{"formula": "cyclo[CH(SiI2)CHCHCHCH] adsorbate on the Si-terminated (10-12) surface of TaSi2", "xc": "optB88-vdW//rev-vdW-DF2", "remark": "the same calculation in rev-vdW-DF2 missed its lab check; some starts fell apart, so it may be short-lived", "formation energy relative to HI(g), SiH4(g), CH4(g) and H2(g) [eV]": 2.42}